{"compound": "bare W(110) against amorphous Si₃N₄ having 4.3 NH₂ and 4.3 NH sites per nm²", "system": "initial uptake of WCl5 after the inhibitor acetylacetone (enol) (100 Pa; a full layer wherever it stays), precursor partial pressure 10 Pa", "method": "transition-state theory on rev-vdW-DF2//r²SCAN+rVV10 (no better than guessing on published processes)", "remark": "this method missed its lab check on sticking probabilities; first steps on ideal surfaces, not a film's selectivity; one patch of a glass that a learned potential made; the limits are for a further step that takes 1 s or no time; the slab has a lower form; this approach missed its lab check on selectivity; uptake on W(110) is rough", "lower bound on the base-10 logarithm of the uptake rate on W(110) relative to Si₃N₄ at 250 °C": -12.5, "lower bound on the base-10 logarithm of the uptake rate on W(110) relative to Si₃N₄ at 400 °C": -13.6, "lower bound on the base-10 logarithm of the uptake rate on W(110) relative to Si₃N₄ at 550 °C": -14.3, "upper limit of log10(R_W(110)/R_Si₃N₄) for uptake at 250 °C": -9.9, "upper limit of log10(R_W(110)/R_Si₃N₄) for uptake at 400 °C": -8.6, "upper limit of log10(R_W(110)/R_Si₃N₄) for uptake at 550 °C": -7.7}